{"formula": "O-vacancy defect in an a-Ga-Zn-O film composition of Ga:Zn = 2:1 (atomic)", "case": "averaged across samples", "xc": "HSE", "remark": "a learned potential made the glass; not checked against measurements", "migration energy for long-range transport measured from the global-minimum site, charge state +2 [eV]": 1.62}